Simulation summary

When BaSb2O6(11-20) (P-31m) covered by Cu(111) (Fm-3m) is calculated with r2SCAN+rVV10 with HSE06 band edges (remark: this method failed a lab check: a barrier's change between two metals on one substrate), the electron barrier is 1.37 eV and the hole barrier is 3.49 eV. We ran r2SCAN+rVV10 with HSE06 band edges on Pnma PtSi(011) on P-3m1 SrMg2N2(10-11) (remark: this method failed a lab check: a barrier's change between two metals on one substrate) and found that its electron barrier is 0.90 eV and its hole barrier is 2.05 eV. We ran r2SCAN+rVV10 with HSE06 band edges on MgSiAs2(101) (I-42d) covered by TiAl(110) (P4/mmm) (remark: this method failed a lab check: a barrier's change between two metals on one substrate) and found that its electron barrier is 0.76 eV and its hole barrier is 0.99 eV. When monolayer GaSe on Mg(10-10) is calculated with r2SCAN+rVV10 with HSE06 band edges (remark: this method failed a lab check: a barrier's change between two contacts, against spectra), the electron barrier is 0.448 eV and the hole barrier is 2.54 eV.